We ran r²SCAN on Ca on Al's site in AuAl2 (Fm-3m) (remark: not checked against measurements; may not be converged with the cell's size) and found that its heat of solution of calcium (references: bulk Ca and bulk Al) is 0.81 eV.
We ran RPBE on r2SCAN geometries on Sc(W) in hexagonal WC (No. 187) (remark: not checked against measurements; may not be converged with the cell's size) and found that its heat of solution of scandium (references: bulk Sc and bulk W) is 1.76 eV.
We ran optB86b-vdW on r2SCAN geometries on Re on Al's site in ScAl (Pm-3m) (rich limits set by the pure elements or spontaneous vacancies, ignoring other compounds) (remark: not checked against measurements) and found that its heat of solution of bulk rhenium at the Sc-rich limit is -1.06 eV and its heat of solution of bulk rhenium at the Al-rich limit is -0.11 eV.
When Fe(Ta) in tetragonal TiTaN₂ (No. 141) (chemically ordered alloy) is calculated with r²SCAN (remark: not checked against measurements), the heat of solution of iron (references: bulk Fe and bulk Ta) is 1.36 eV.
We ran HSE06 on r2SCAN geometries on one Ag atom dissolved in the fluorosilicate dielectric (SiOF) with 7% F (charge state -1, E_F at midgap, averaged over the lowest-energy site of each cell) (remark: not checked against measurements; the glass is a bond-switching model) and found that its E_sol (ref. free Ag atom) is 2.74 eV.
We ran r2SCAN+rVV10 on rescaled r2SCAN geometries on B bound to the C vacancy in tetragonal Ti₂CN (No. 141) (6-fold Ti-coordinated B, relative to the defect-free host, chemical potentials of α-rhombohedral B and pure C) (remark: not checked against measurements) and found that its energy of solution ΔE_sol (ZPE not included) is 1.03 eV.
We ran HSE06 on r2SCAN geometries on an added Rh atom in a-Al₂SiO₅ (charge state +3, E_F at midgap, averaged over the lowest-energy site of each cell) (remark: not checked against measurements; a learned potential made the glass) and found that its E_sol (ref. free Rh atom) is 0.49 eV.
We ran r²SCAN on an Au substitutional on N in TaN (P-62m) (rich limits from the elemental reference phases or the onset of spontaneous vacancy formation, neglecting secondary compound phases) (remark: not checked against measurements; may not be converged with the cell's size) and found that its heat of solution of bulk gold at the Ta-rich limit is 7.12 eV and its heat of solution of bulk gold at the N-rich limit is 9.82 eV.
We ran DD-PBE0 on r2SCAN geometries on an extra Sc atom in hydrogenated amorphous silicon nitride (SiN:H) with 20% H (charge 0, mean over cells' lowest sites) (remark: not checked against measurements; the glass is a bond-switching model; the guest binds to a flaw of the glass in some cells) and found that its E_sol (ref. free Sc atom) is -4.35 eV.
When Mn(Si) in hexagonal Ti₃SiC₂ (No. 194) is calculated with r²SCAN (remark: not checked against measurements), the heat of solution of manganese (references: bulk Mn and bulk Si) is 1.19 eV.
When Sᵢ in hexagonal Ti₅Si₃ (No. 193) (energetically preferred site, S with 6 neighboring Ti, referenced to S₂ gas) is calculated with PBEsol on rescaled r2SCAN geometries (remark: not checked against measurements), the energy of solution ΔE_sol (ZPE not included) is -4.12 eV and the heat of solution with the ZPE correction calculated in r2SCAN is -4.07 eV.
We ran r²SCAN on Zr on Al's site in Ru2Al3 (I4/mmm) (the lowest of the inequivalent sites) (remark: not checked against measurements) and found that its heat of solution of zirconium (references: bulk Zr and bulk Al) is -0.05 eV.
We ran r2SCAN+rVV10 on r2SCAN geometries on an extra Ir atom in amorphous silicon oxycarbide with 9% C and no H (charge 0, mean over cells' lowest sites) (remark: not checked against measurements; the glass is a bond-switching model; the glass settled further in some cells) and found that its solution energy with respect to elemental bulk Ir is 3.73 eV and its E_sol (ref. free Ir atom) is -3.85 eV.
We ran optB86b-vdW on r2SCAN geometries on Ir(Ta) in trigonal Ta₂C (No. 164) (chemical-potential range limited by precipitation of the pure elements or by vacancies forming spontaneously, without other compounds as competing phases) (remark: not checked against measurements) and found that its heat of solution of bulk iridium at the Ta-rich limit is 1.77 eV and its heat of solution of bulk iridium at the C-rich limit is 0.78 eV.
We ran r²SCAN on Ge(N) in trigonal V₂N (No. 162) (energetically preferred site among the inequivalent ones) (remark: not checked against measurements) and found that its E_sol(Ge) vs. bulk Ge and N₂ is 6.37 eV.
We ran optB86b-vdW on r2SCAN geometries on interstitial Re in Mo3Si (Pm-3n) (remark: not checked against measurements; it pushes an atom of Si off its site) and found that its Re defect formation energy (reference: elemental bulk Re) is 6.95 eV.
We ran PBEsol on rescaled r2SCAN geometries on Cl bound to the Ir vacancy in tetragonal IrO₂ (No. 136) (Cl uptake from HCl with H₂ evolution, at a site bordered by 4 O, counting the cost of creating the vacancy by moving one Ir to its elemental phase) (remark: not checked against measurements) and found that its energy of solution ΔE_sol (ZPE not included) is 5.93 eV and its heat of solution with the ZPE correction calculated in r2SCAN is 5.93 eV.
We ran RPBE on r2SCAN geometries on W(Al) in cubic OsAl (No. 221) (remark: not checked against measurements) and found that its heat of solution of tungsten (references: bulk W and bulk Al) is 0.13 eV.
We ran PBEsol on rescaled r2SCAN geometries on P bound to the N vacancy in cubic ZrN (No. 225) (P adjacent to 6 Zr, relative to the defect-free crystal and gas-phase P2, pure N as reservoir for the removed N) (remark: not checked against measurements) and found that its energy of solution ΔE_sol (ZPE not included) is 2.30 eV and its heat of solution with the ZPE correction calculated in r2SCAN is 2.37 eV.
When Inᵢ in orthorhombic ZrSi₂ (No. 63) is calculated with optB86b-vdW on r2SCAN geometries (remark: not checked against measurements; it pushes an atom of Si off its site), the In defect formation energy (reference: elemental bulk In) is 3.92 eV.
When Ag(Mo) in orthorhombic Mo₂C (No. 60) (chemical-potential range limited by precipitation of the pure elements or by vacancies forming spontaneously, without other compounds as competing phases) is calculated with PBEsol on r2SCAN geometries (remark: not checked against measurements), the heat of solution of bulk silver at the Mo-rich limit is 2.87 eV and the heat of solution of bulk silver at the C-rich limit is 2.57 eV.
We ran r²SCAN on Cr(Ni) in cubic NiSi₂ (No. 225) (remark: not checked against measurements) and found that its heat of solution of chromium (references: bulk Cr and bulk Ni) is 0.69 eV.
When an added Ni atom in a-La₂O₃ (charge state +2, E_F at midgap, averaged over the lowest-energy site of each cell) is calculated with r²SCAN (remark: not checked against measurements; a learned potential made the glass; the glass settled further in some cells), the solution energy with respect to elemental bulk Ni is 0.68 eV and the E_sol (ref. free Ni atom) is -3.92 eV.
We ran RPBE on rescaled r2SCAN geometries on Brᵢ in cubic PtAl₂ (No. 225) (energetically most favorable site, Br dislodges Pt and takes its place, 8 Al and 1 Pt around Br, host Pt moved off regular sites, for HBr decomposing to dissolved Br and free H₂) (remark: not checked against measurements; the lowest interstitial has a host atom off its site, which may take a high barrier to reach; in the undisturbed crystal it would dissolve less, bind to vacancies much more strongly and perhaps move faster) and found that its energy of solution ΔE_sol (ZPE not included) is 1.94 eV and its heat of solution with the ZPE correction calculated in r2SCAN is 1.94 eV.